PbMg5Li3Sb3 (space group #160)
functional: r²SCAN+rVV10
first-neighbor distance r(Li–Sb): 2.83 Å
first-neighbor distance r(Mg–Sb): 2.87 Å
first-neighbor distance r(Mg–Pb): 2.88 Å

AuNb5 (space group #65)
functional: r2SCAN meta-GGA
minimum Nb–Nb interatomic distance: 2.77 Å
first-neighbor distance r(Nb–Au): 2.88 Å

MnNbO4 (space group Pm)
functional: r²SCAN+U
first-neighbor distance r(Nb–O): 1.85 Å
first-neighbor distance r(Mn–O): 1.91 Å

Rh4Ge3Sb (space group Pm)
functional: r2SCAN meta-GGA
first-neighbor distance r(Rh–Ge): 2.44 Å
first-neighbor distance r(Rh–Sb): 2.58 Å

AlZrSc4 (space group #65)
functional: r2SCAN meta-GGA
first-neighbor distance r(Sc–Zr): 3.07 Å
first-neighbor distance r(Sc–Al): 3.09 Å
minimum Sc–Sc interatomic distance: 3.12 Å

K2Mn(SO4)F3 (space group P21/c)
functional: r²SCAN+U
first-neighbor distance r(S–O): 1.46 Å
first-neighbor distance r(Mn–F): 1.82 Å
first-neighbor distance r(K–O): 2.68 Å

LuTeAt (space group #59)
functional: r²SCAN+rVV10
first-neighbor distance r(Lu–Te): 3.00 Å
first-neighbor distance r(Lu–At): 3.07 Å

Pt2K3S4 (space group #63)
functional: r²SCAN+rVV10
first-neighbor distance r(Pt–S): 2.32 Å
first-neighbor distance r(K–S): 3.16 Å